Calculated properties

Formula & Case & Method & Remark & Atomic s spin population ρs in the PAW sphere [electrons] & np↑ − np↓ within the atomic PAW sphere [electrons] & d component of the site-projected spin magnetisation (PAW sphere) [electrons] \\
\hline
amorphous InGaZnO4 (cooled at 270 K/ps) & Ga atom (neighbours O at 1.79, 1.89 and 1.91 Å; nearest metal Zn at 2.69 Å; 1.82 Å from the defect) with the most spin in its sphere at an O vacancy holding one H (charge 0; as H on metal; the missing O was bonded to 1 In, 1 Ga and 2 Zn; nearest metals Ga at 1.8 Å, Zn at 1.9 Å, Zn at 2.2 Å, In at 2.4 Å and Zn at 3.4 Å) & HSE06 on r2SCAN geometries & a learned potential made the glass; it may ionize in a larger cell; this form is never the stable one in HSE06 & 0.069 & 0.072 & 0.012 \\